Q: What does r2SCAN meta-GGA give for Zr3Ni2PdAl3 (P-62m)?
A: The quadrupole coupling size (Ni) is 20.6 MHz, the highest NQR line (Ni) is 10.3 MHz, the field gradient Vzz (Pd) is 6.99 ×10²¹ V/m², the field gradient's asymmetry (Pd) is 0.00, the quadrupole coupling size (Pd) is 111 MHz and the highest NQR line (Pd) is 33.4 MHz.

Task: estimate the r2SCAN meta-GGA result for CaAlIrO6 (No. 163).
Answer: quadrupole coupling size (Al) 1.70 MHz, highest NQR line (Al) 0.452 MHz, field gradient Vzz (O) 6.73 ×10²¹ V/m², field gradient's asymmetry (O) 0.39, quadrupole coupling size (O) 4.16 MHz and highest NQR line (O) 1.21 MHz

Task: estimate the r²SCAN+rVV10 result for Cu2C4N2H3SCl (No. 2).
Answer: quadrupole coupling size (Cl) 8.52 MHz and highest NQR line (Cl) 4.31 MHz

Task: estimate the r²SCAN+rVV10 result for ZnMnTeSe (No. 160).
Answer: quadrupole coupling size (Mn) 7.97 MHz, highest NQR line (Mn) 2.37 MHz, field gradient Vzz (Te) -4.74 ×10²¹ V/m², field gradient's asymmetry (Te) 0.17, field gradient Vzz (Se) 3.77 ×10²¹ V/m² and field gradient's asymmetry (Se) 0.08

Task: estimate the r2SCAN meta-GGA result for TiVAl2 (No. 123).
Answer: quadrupole coupling size (V) 1.31 MHz, highest NQR line (V) 0.280 MHz, field gradient Vzz (Al) -2.08 ×10²¹ V/m², field gradient's asymmetry (Al) 0.00, quadrupole coupling size (Al) 7.37 MHz and highest NQR line (Al) 2.21 MHz

Q: What does r2SCAN meta-GGA give for KBeMnS3 (Cmcm)?
A: The quadrupole coupling size (Be) is 0.111 MHz, the highest NQR line (Be) is 0.055 MHz, the field gradient Vzz (Mn) is -1.69 ×10²¹ V/m², the field gradient's asymmetry (Mn) is 0.51, the quadrupole coupling size (Mn) is 13.5 MHz and the highest NQR line (Mn) is 3.86 MHz.

Q: What does r2SCAN meta-GGA give for Rb2KNaH4 (Cmcm)?
A: The quadrupole coupling size (K) is 1.02 MHz, the highest NQR line (K) is 0.514 MHz, the field gradient Vzz (Na) is -0.34 ×10²¹ V/m², the field gradient's asymmetry (Na) is 0.56, the quadrupole coupling size (Na) is 0.856 MHz and the highest NQR line (Na) is 0.450 MHz.

Task: estimate the r²SCAN+U result for CsMoP2O7 (No. 14).
Answer: quadrupole coupling size (Mo) 0.568 MHz and highest NQR line (Mo) 0.166 MHz

Q: What does r2SCAN meta-GGA give for Ta2ZnAl3 (No. 194)?
A: The quadrupole coupling size (Zn) is 6.40 MHz, the highest NQR line (Zn) is 1.92 MHz, the field gradient Vzz (Al) is 0.25 ×10²¹ V/m², the field gradient's asymmetry (Al) is 0.50, the quadrupole coupling size (Al) is 0.888 MHz and the highest NQR line (Al) is 0.255 MHz.

Q: What does r²SCAN+rVV10 give for Sn6SbSe3S2 (No. 12)?
A: The quadrupole coupling size (S) is 1.95 MHz and the highest NQR line (S) is 1.03 MHz.

Task: estimate the r2SCAN meta-GGA result for Ca2Rh5Ga4 (Fmmm).
Answer: quadrupole coupling size (Ga) 42.7 MHz and highest NQR line (Ga) 23.1 MHz

Task: estimate the r2SCAN meta-GGA result for Sr2BiVO6 (Cmc21).
Answer: quadrupole coupling size (Bi) 319 MHz, highest NQR line (Bi) 52.6 MHz, field gradient Vzz (V) -3.07 ×10²¹ V/m², field gradient's asymmetry (V) 0.51, quadrupole coupling size (V) 3.86 MHz and highest NQR line (V) 0.804 MHz

Q: What does r²SCAN+rVV10 give for RbTlGeOSeS (No. 12)?
A: The quadrupole coupling size (O) is 5.61 MHz, the highest NQR line (O) is 1.50 MHz, the field gradient Vzz (Se) is 34.7 ×10²¹ V/m², the field gradient's asymmetry (Se) is 0.11, the field gradient Vzz (S) is 14.1 ×10²¹ V/m² and the field gradient's asymmetry (S) is 0.30.

Task: estimate the r2SCAN meta-GGA result for CaMgPuN3 (No. 11).
Answer: quadrupole coupling size (Mg) 1.54 MHz and highest NQR line (Mg) 0.410 MHz

Task: estimate the r²SCAN+rVV10 result for CsBaInCl6 (P-31c).
Answer: quadrupole coupling size (Ba) 44.5 MHz, highest NQR line (Ba) 22.3 MHz, field gradient Vzz (In) -0.30 ×10²¹ V/m², field gradient's asymmetry (In) 0.00, quadrupole coupling size (In) 5.62 MHz and highest NQR line (In) 0.937 MHz

Q: What does r2SCAN meta-GGA give for Ni3ZnSi2 (No. 191)?
A: The quadrupole coupling size (Zn) is 37.8 MHz, the highest NQR line (Zn) is 11.3 MHz, the field gradient Vzz (Si) is -6.33 ×10²¹ V/m² and the field gradient's asymmetry (Si) is 0.00.

Q: What does r2SCAN meta-GGA give for LiZnPO4 (Pna21)?
A: The quadrupole coupling size (Zn) is 6.07 MHz, the highest NQR line (Zn) is 1.66 MHz, the field gradient Vzz (P) is 0.41 ×10²¹ V/m² and the field gradient's asymmetry (P) is 0.94.

Task: estimate the r2SCAN meta-GGA result for NaCu2TaS4 (No. 40).
Answer: quadrupole coupling size (Ta) 776 MHz and highest NQR line (Ta) 166 MHz

Q: What does r²SCAN+rVV10 give for ZrGeF6 (No. 67)?
A: The quadrupole coupling size (Ge) is 26.1 MHz and the highest NQR line (Ge) is 4.34 MHz.

Task: estimate the r2SCAN meta-GGA result for ordered NaIn0.5Ga0.5O2 (No. 10).
Answer: quadrupole coupling size (Ga) 11.6 MHz and highest NQR line (Ga) 6.08 MHz

Q: What does r2SCAN meta-GGA give for Hf2Pd2Au (Cmcm)?
A: The quadrupole coupling size (Pd) is 67.7 MHz and the highest NQR line (Pd) is 20.2 MHz.

Q: What does r2SCAN meta-GGA give for Sr2Pd6Sb (No. 12)?
A: The quadrupole coupling size (Sb) is 105 MHz and the highest NQR line (Sb) is 29.3 MHz.

Task: estimate the r²SCAN+rVV10 result for CsKZrCl6 (No. 163).
Answer: quadrupole coupling size (K) 1.52 MHz, highest NQR line (K) 0.759 MHz, field gradient Vzz (Zr) -0.20 ×10²¹ V/m², field gradient's asymmetry (Zr) 0.00, quadrupole coupling size (Zr) 0.855 MHz and highest NQR line (Zr) 0.257 MHz

Task: estimate the r2SCAN meta-GGA result for LaIrGe (P213).
Answer: quadrupole coupling size (Ge) 53.5 MHz and highest NQR line (Ge) 8.92 MHz